Calculated properties

hydroxylated bixbyite Y2O3(111), with 3.1 bridging OH per nm², after adsorbing 3.1 HCl per nm² (1.94 nm² cell) was studied in r2SCAN+rVV10 (remark: a rebuilt layer, which a real surface needn't reach), where its q_Cl from Bader charge analysis, averaged over added Cl with 3 Y in the first coordination shell equals -0.81 e and its mean length of the Cl-Y bonds formed by added Cl with Y coordination number 3 equals 2.920 Å.
The ligand transfer F* + NbCl5 → Cl* + NbFCl4, which hands Cl to a top Al atom (originally bonded to 5 F) on five-coordinate site of α-AlF₃(01-12) (periodic surface cell, 1.92 nm² in area) was studied in RPBE//r2SCAN+rVV10 (remark: not checked against measurements; the ligand ends on another atom), where its overall reaction energy, separated reactants to separated products equals 0.16 eV.
an O vacancy holding one H in amorphous In-Hf-Zn oxide (In:Hf:Zn = 3:1:2) (Fermi level at the conduction band minimum, against ½O2 and ½H2) was studied in hybrid DFT (HSE06) (remark: a learned potential made the glass; not checked against measurements), where its standard deviation of the defect formation energy across sites (q = +1) equals 0.27 eV.
An interstitial indium atom (Inᵢ) in Ni₂Si in Pnma was studied in PBEsol on r2SCAN geometries (remark: not checked against measurements; it pushes an atom of Si off its site), where its solution energy of In relative to bulk In equals 5.03 eV.
An H atom (of a hydroxyl; nearest O at 0.979 and 2.00 Å; its O has Ga at 2.07 Å (which has 5 O), In at 2.12 Å (4 O)) at interstitial H (charge +1; as a hydroxyl; nearest metals Ga at 2.5 Å, In at 2.6 Å, In at 2.7 Å, Ga at 2.9 Å and Zn at 3.0 Å) in amorphous 1:1:2 indium-gallium-zinc oxide was studied in LAK on r2SCAN geometries (remark: such values missed their lab check, which had only other elements; a learned potential made the glass), where its electric quadrupole coupling constant C_Q of the ²H nucleus equals 0.255 MHz and its η_Q equals 0.07.
Within RPBE, a 3-atom Sb cluster on H-terminated Ru(0001), H in fcc sites at full monolayer coverage (lowest total energy among the structures sampled, no cluster-surface reaction) (remark: the same calculation in r2SCAN+rVV10 missed its lab check; includes the adatoms' reaction with the surface's H) is found to have a binding energy per atom relative to isolated adatoms (positive = bound) of -0.07 eV and a dissociation energy for loss of one atom as an isolated adatom of -0.14 eV.
Within harmonic transition-state theory on r2SCAN+rVV10//rev-vdW-DF2, HCOOH(a) → CHOH(a) + O(a) on the Mo(321) surface with a preadsorbed bromine density of 6.3 atoms/nm² (slab area 1.11 × 10⁻¹⁴ cm² per cell) (remark: the same calculation in rev-vdW-DF2 missed its lab check on clean surfaces' barriers) is found to have a base-10 logarithm of the forward reaction rate constant in s⁻¹ at 200 °C of 9.1, a base-10 logarithm of the forward reaction rate constant in s⁻¹ at 300 °C of 9.8, a base-10 logarithm of the forward reaction rate constant in s⁻¹ at 400 °C of 10.3 and a base-10 logarithm of the per-site reverse rate constant in s⁻¹ at 300 °C and unit coverages of -1.1.
Within ωB97X-D3(BJ), the gas-phase protolysis ScHBr2 + H2 → ScH2Br + HBr is found to have a newly formed Sc–H bond distance in product 1 of 1.80 Å, a MBO(Sc–H) for the new bond in the first product of 0.96, a Hirshfeld charge of Sc in the first product of 0.69 e, an interatomic distance R(H-Br) of the newly created bond in the second product of 1.42 Å and a MBO of the newly formed H–Br bond in product 2 of 0.99.